Calculated properties

Q: What does DFT-PBE give for VTiTaC3 [I4mm]?
A: The density of states within about 0.2 eV of the Fermi level is 0.436 states/eV per atom.

Task: estimate the rev-vdW-DF2 result for PbGe2SnTe5 [P3m1].
Answer: density of states within about 0.2 eV of the Fermi level 0.498 states/eV per atom